Computed values

According to LAK on r²SCAN+rVV10 geometries, 2H-phase WSe$_2$ (P63/mmc) with 6.25% substitution of Br for Se (dopant density 2.0×10²¹ cm⁻³) (bulk layered crystal, periodic array of neutral dopants, at the undoped r2SCAN+rVV10 lattice, no spin-orbit coupling) (remark: not checked against measurements) has a shift on doping of the lowest level into which the conduction band edge splits (majority spin) of -0.647 eV, a spectral weight of the lowest level into which the conduction band edge splits (majority spin) of 19 %, a shift on doping of the second-lowest level into which the conduction band edge splits (majority spin) of -0.224 eV, a spectral weight of the second-lowest level into which the conduction band edge splits (majority spin) of 55 %, a shift on doping of the third-lowest level into which the conduction band edge splits (majority spin) of 0.210 eV and a spectral weight of the third-lowest level into which the conduction band edge splits (majority spin) of 14 %. According to HSE06-D3(BJ)//r²SCAN+rVV10, the etch step CHF3(g) → CF2 (near the surface, with no covalent bond to it) + F (on 2 Ga) + H (on 1 O) (CHF3 breaking its C-F bond) on clean (010)-oriented β-Ga$_2$O$_3$ surface (1.37 nm² cell) (remark: other bonds change too; the surface is metastable, as it has a lower form) has a computed gap of the thin slab with its surface states (at the transition state) of 3.07 eV. According to HSE06 at r²SCAN's lattice, B substituting for Al adjacent to Mg substituting for Al (B$_{\mathrm{Al}}$–Mg$_{\mathrm{Al}}$) in 2H-AlN (charge -1, C1 symmetry) has a bond length B-N (the shortest at the defect) of 1.588 Å. According to HSE06 on r²SCAN geometries, an O atom (bonded to 1 Ga and 2 Zn; to 1 In, 1 Ga and 2 Zn without the defect; 3.09 Å from the defect) at an O vacancy holding two H (charge +2; as one H on metal and a hydroxyl; the missing O was bonded to 3 In and 1 Zn; nearest metals Zn at 1.9 Å, In at 2.1 Å, In at 2.2 Å, Ga at 3.7 Å and In at 3.8 Å) in amorphous mixed oxide of indium, gallium and zinc in the atomic proportions 2:1:2 (remark: such values missed their lab check; a learned potential made the glass; the sign means little, as η is near 1) has a quadrupole coupling C_Q of ¹⁷O of -2.42 MHz. At the r2SCAN level, F substituting for O adjacent to Lu substituting for Hf (F$_{\mathrm{O}}$–Lu$_{\mathrm{Hf}}$) in m-HfO$_2$ (in its lowest form at each charge) (remark: the supercell may bias an open shell's anisotropy; not checked against measurements) shows a lowest principal value of the elastic dipole (positive if it expands the crystal) (charge -1, Fermi level at the valence band top) of 5.5 eV, a middle principal value of the elastic dipole (positive if it expands the crystal) (charge -1, Fermi level at the valence band top) of 6.8 eV and a highest principal value of the elastic dipole (positive if it expands the crystal) (charge -1, Fermi level at the valence band top) of 12.4 eV. According to LC-ωPBE-D3(BJ)/SMD//B3LYP-D4 with no outer waters, aqueous [WOF(OH)$_2$(H$_2$O)$_2$] + H⁺ + e⁻ ⇌ [WF(OH)$_3$(H$_2$O)$_2$] (remark: the same calculation in ωB97M-V/SMD missed its lab check; the method's mean absolute error on like measurements is 0.44 V) has a standard reduction potential vs SHE of -0.81 V. At the RPBE//rev-vdW-DF2 level, dissociation of adsorbed SiH$_3$Cl into SiH$_2$Cl* and H* on the Co/Si-terminated (100) surface of CoSi at an EtCp precoverage of 1.9 nm⁻² (1.56 nm² cell) shows a reverse activation barrier from the separately adsorbed products of 0.41 eV and an energy of the transition state relative to the gas-phase reactant of -0.25 eV. According to RPBE ΔSCF on r²SCAN+rVV10 geometries, a C atom (in C8H24N4Ta; bonded to 3 H and N; one of 8 alike) of the adsorbed product of the step Ta(NMe2)5 → Ta(NMe2)4* + NMe2* on bare W(110) surface (coverage 0.88 per nm²) (remark: its lab check passed, but had no case like this; the product may have lower forms) has a core-level C 1s binding energy (from the Fermi level, calibrated to one measured line) of 285.68 eV. According to r²SCAN+rVV10//rev-vdW-DF2, the reaction Mo(PhEt)2* → Mo(PhEt)* + PhEt* on Mo(321) precovered with 9.0 NH per nm² (1.67 nm² cell, PhEt: ethylbenzene) (remark: the same calculation in rev-vdW-DF2 missed its lab check on clean surfaces' barriers; the saddle has no imaginary mode on a rigid slab; the layer rearranges into a higher form than its reference, and a lower one may exist; the search may have missed a lower arrangement of the layer; getting through the layer probably has a higher barrier; it binds differently on the clean surface; the top lies below the separated reactants or products) has an energy of the transition state less that on the clean surface, both relative to the gas of 4.92 eV. According to r2SCAN, interstitial In in amorphous Zr$_2$Al$_2$O$_7$ (charge 0, mean over cells' lowest sites) (remark: this method missed its lab check; a learned potential made the glass; charge or spin leaves the guest in some cells) has a distance from In to its nearest atom of 2.21 Å. According to PBEsol on HSE06 geometries, Ti substituting for B (Ti$_{\mathrm{B}}$) in c-BN (charge 0, spin 1/2, about D2d symmetry, nucleus: B with 4 N at 1.55 to 1.57 Å, 4.44 Å from the atom with the most spin, mean of 8 alike) has an isotropic ¹¹B hyperfine coupling a of 0.49 MHz, an axial ¹¹B hyperfine coupling b (A∥ = a + 2b) of 0.27 MHz, a quadrupole coupling eQVzz/h of ¹¹B of -0.11 MHz and a net spin on the atom (in its Voronoi cell) of 0.000 electrons. According to HSE06//r²SCAN+rVV10, the removal of one surface atom as GeCl(g) on OH/H-terminated Ge(100)-(2×1), one OH and one H per dimer with the OH all on one side of the row, with 2.3 OH per nm² replaced by Cl (1.28 nm² cell) (remark: not checked against measurements; an upper bound) has a removal energy (at the easiest site found, with any ligands taken from the surface) of 4.65 eV. According to r²SCAN with half a core hole, an O atom (of a hydroxyl; neighbours Zn at 2.00 Å (which has 5 O), In at 2.18 Å (6 O), In at 2.25 Å (6 O); H at 1.007 Å; 1.01 Å from the defect) at interstitial H (charge +1; as a hydroxyl; nearest metals Ga at 2.4 Å, In at 2.5 Å, Zn at 2.6 Å, In at 2.6 Å and Zn at 3.0 Å) in amorphous In-Ga-Zn oxide (In:Ga:Zn = 2:1:1) (1 eV broadening, energy scale calibrated to ZnO's measured peak) (remark: not checked against measurements; a learned potential made the glass) has a peak cross-section of the O K-edge absorption (1st of 2 peaks) of 1.41 Mb and a peak cross-section of the O K-edge absorption (2nd of 2 peaks) of 0.48 Mb. At the harmonic transition-state theory on RPBE//rev-vdW-DF2 level, the reaction Mo((CH3)3CN)2(N(CH3)2)2* → Mo((CH3)3CN)(N(CH3)2)2* + (CH3)3CN* on Si-terminated tetragonal MoSi2(112) precovered with 19.4 Mo per nm² (1.65 nm² cell) (remark: only an estimate, as no saddle converged; may be too fast, as any rise to the separated fragments isn't counted) shows a log10 of the reaction probability per collision from the gas (300 °C) of 0.0. According to ωB97M-V//ωB97X-D3(BJ), the gas-phase ligand exchange MoCp2Cl2 + AlCl3 → MoCpCl3 + AlCpCl2 has a Eckart tunneling factor at the highest transition state (100 °C, triplet path) of 1, a Eckart tunneling factor at the highest transition state (200 °C, triplet path) of 1, a Eckart tunneling factor at the highest transition state (300 °C, triplet path) of 1 and a Eckart tunneling factor at the highest transition state (400 °C, triplet path) of 1. According to rev-vdW-DF2 on r²SCAN+rVV10 geometries, the reaction Al-N + H2 → Al-H + H-N of one molecule with one Al-N bond in vitreous Al$_3$O$_3$N (at one 1.85 Å bond picked as typical, with the attacked Al bonded to 2 O and 2 N, and the leaving N to 4 Al at angles of 85°, 107° and 125° to the bond) (remark: barely checked against measurements; a learned potential made the glass; other bonds change too; probably about 0.2 eV too low, to judge by coupled cluster on molecules; the search is unsure in glasses with a metal; the attacked bond doesn't fully break) has a transition-state energy (relative to the free gas and the empty glass) of 2.62 eV. According to RPBE, V solute atom at the [1$\bar{1}$0]-axis Σ11 symmetric tilt CSL boundary on the (113) plane of fcc Cu (one solute atom per 0.85 nm²) (remark: the same calculation in r2SCAN missed its lab check) has a segregation energy from a substitutional site in bulk Cu (negative if bound) (most stable site) of -0.07 eV. At the HSE06 on r²SCAN geometries level, an O atom (bonded to 4 In; 2.85 Å from the defect) at an O vacancy (charge 0; the missing O was bonded to 2 In and 1 Ga; nearest metals In at 1.6 Å, Ga at 1.7 Å, In at 2.6 Å, In at 3.3 Å and In at 3.6 Å) in amorphous In-Ga oxide (In:Ga = 2:1) (remark: such values missed their lab check; a learned potential made the glass) shows a quadrupole coupling C_Q of ¹⁷O of 2.98 MHz. According to ωB97M-V/SMD//B3LYP-D4, the second transition state in the aqueous cleavage of the Si-O bond of Si(OH)3-OPO(OH)2 (a cluster model of phosphosilicate glass) by HO2⁻ (keeping its O-O bond) (3 further explicit waters, etchant at 1 mol/L, associative path; at this point: Si-O breaks) has a Si-O Wiberg bond order (bond to the leaving group) of 0.25, an intrinsic atomic orbital charge on the central Si of 1.89 e and an intrinsic atomic orbital charge on the leaving O of -1.04 e. At the r²SCAN+rVV10 level, an O atom (bonded to C and Ti) of intact adsorbed Ti(OMe)4 on (2×2) phase of fcc-site O on Ir(111) at 1/4 ML coverage (coverage 0.98 per nm²) (remark: a bond of the surface opens) shows a bond length O-C of 1.41 Å, a bond length O-Ti of 1.80 Å and a height above the adsorbate-free surface's top heavy atom of 3.2 Å. According to r²SCAN ΔSCF on r²SCAN+rVV10 geometries, an O atom (in CH3O3S; bonded to S; accepting an H bond from O) of reacted MeSO3H (split into CH3O3S (on Ti) and H (on O)) on hydroxylated anatase TiO2(001), with 4.7 terminal OH per nm² (coverage 0.78 per nm²) (remark: not checked against measurements; the real surface's full reconstruction is left out; other products may be lower) has a core-level O 1s binding-energy shift (relative to O bonded to S in gaseous MeSO3H) of -0.70 eV, an initial-state part of the O 1s shift (relative to O bonded to S in gaseous MeSO3H) of 0.83 eV and a final-state (screening) part of the O 1s shift (relative to O bonded to S in gaseous MeSO3H) of -1.53 eV. At the binary-encounter-Bethe (BEB) theory on G0W0 levels//ωB97X-D3(BJ) level, gaseous SiCl(OH) (name: chloro(hydroxo)silicon) (remark: this method missed its lab check) shows a peak total electron-impact ionization cross section of 8.51 Å². According to optB88-vdW//rev-vdW-DF2, the reaction Rh(acac)(cod)* → Rh(CH3C(O)CHC(CH2)O)(cod)* + H* on Rh(211) precovered with 11.2 H per nm² (1.78 nm² cell, acac: acetylacetonate, cod: 1,5-cyclooctadiene) (remark: the same calculation in rev-vdW-DF2 missed its lab check on clean surfaces' barriers; the clean surface was searched harder than the layer; it binds differently on the clean surface) has an energy of the transition state less that on the clean surface, both relative to the gas of 1.32 eV. At the HSE06 level, substitutional B adjacent to substitutional B (B$_{\mathrm{C}}$–B$_{\mathrm{C}}$) in cubic diamond (C) (charge -1, spin 1/2, about D3d symmetry, nucleus: C with 3 C at 1.53 to 1.54 Å and 1 B at 1.56 Å, 1.56 Å from the atom with the most spin, mean of 6 alike) shows an isotropic ¹³C hyperfine coupling a of 2.16 MHz, an axial ¹³C hyperfine coupling b (A∥ = a + 2b) of 3.13 MHz, a net spin on the atom (in its Voronoi cell) of 0.018 electrons and a net p spin on the atom (in its PAW sphere) of 0.008 electrons. At the r²SCAN with a full core hole level, an O atom (of a hydroxyl; neighbours Ga at 2.04 Å (which has 5 O), Zn at 2.17 Å (6 O), In at 2.36 Å (5 O); H at 0.972 Å; 0.97 Å from the defect) at interstitial H (charge +1; as a hydroxyl; nearest metals Ga at 2.5 Å, In at 2.5 Å, Ga at 2.8 Å, Zn at 2.9 Å and In at 2.9 Å) in amorphous mixed oxide of indium, gallium and zinc in the atomic proportions 2:1:3 (1 eV broadening, energy scale calibrated to ZnO's measured peak) (remark: such values missed their lab check; a learned potential made the glass) shows an onset of the O K-edge absorption (where the cross-section reaches 0.25 Mb) of 533.45 eV, a centroid of the O K-edge absorption (over 528 to 548 eV) of 539.25 eV, a peak energy of the O K-edge absorption (1st of 3 peaks) of 534.9 eV, a peak energy of the O K-edge absorption (2nd of 3 peaks) of 537.0 eV and a peak energy of the O K-edge absorption (3rd of 3 peaks) of 540.6 eV. According to optB88-vdW//rev-vdW-DF2, adsorbed CH$_3$CH(CH$_3$)OH on Ru(0001) with preadsorbed Cl at 5.9 atoms/nm² (1.02 nm² cell) (remark: the same calculation in rev-vdW-DF2 missed its lab check on clean surfaces) has an adsorption energy (negative if bound) of -1.15 eV and a change in adsorption energy from the clean surface (positive if weaker) of -0.19 eV. According to HSE06 on r²SCAN geometries, an O atom (bonded to 3 In and 1 Zn; 3.99 Å from the defect) at an O vacancy (charge 0; the missing O was bonded to 4 In; nearest metals In at 1.7 Å, In at 2.1 Å, In at 2.1 Å, In at 2.3 Å and Ga at 3.3 Å) in amorphous mixed oxide of indium, gallium and zinc in the atomic proportions 3:2:1 (remark: such values missed their lab check; a learned potential made the glass) has a quadrupole coupling C_Q of ¹⁷O of 2.97 MHz. At the rev-vdW-DF2 level, SiHCH3 adsorbed on Si-terminated HfSi(210) (axes b < c < a) (remark: this method missed its lab check) shows a formation energy (against CH4(g), SiH4(g) and H2(g)) of -0.54 eV. According to r²SCAN+rVV10//rev-vdW-DF2, Ni(Me-amd)2 adsorbed on Al/Ni-terminated NiAl(110) precovered with 5.5 C2H5 per nm² (1.64 nm² cell, Me-amd: N,N'-dimethylacetamidinate) (remark: the same calculation in rev-vdW-DF2 missed its lab check on clean surfaces; the layer rearranges into a lower form than its reference) has an adsorption energy (negative if bound) of -0.79 eV. At the transition-state theory on r²SCAN+rVV10 level, the reaction Si-CH3 + CH3OH → Si-OCH3 + CH4 of one molecule with one Si-CH3 bond in Si$_{30}$C$_{10}$O$_{55}$H$_{30}$ model of organosilicate glass (SiCOH) with a methyl-to-silicon ratio of 1:3 (at one 1.83 Å bond picked for a low product, with the attacked Si bonded to 3 O and 1 C, and the leaving C to 3 H and 1 Si at angles of 110°, 111° and 112° to the bond) (remark: not checked against measurements; the glass is a bond-switching model; may be several orders of magnitude too high; no tunnelling or back reaction) shows a log10 of the rate constant in s⁻¹ (once the molecule is beside the bond, 25 °C) of -25.7 and a log10 of the rate per bond in s⁻¹ (in equilibrium with the gas at 1 bar, 25 °C) of -27.1. At the DD-RSH-CAM level, vanadium (V, which isn't a vacancy) on Zn's site in Zn4SeS3 (space group P-43m) (an ordered alloy) (remark: this method missed its lab check) shows a highest stable charge of 1 e and a lowest stable charge of 0.00 e. According to rev-vdW-DF2, *SiClN(C(CH$_3$)(NCH$_3$))(CH$_3$) → *SiN(C(CH$_3$)(NCH$_3$))(CH$_3$) + *Cl on CoSi$_2$(110) (Co/Si-term.) (remark: this method missed its lab check; the saddle is mainly another motion than the bond's breaking) has an activation barrier from the adsorbed reactant of 0.92 eV.